Calculated properties

Task: estimate the GGA-PBEsol result for the (010) surface of Au-Al compound AuAl (P21/m) (t_film = 8.7 Å).
Answer: work function 4.27 eV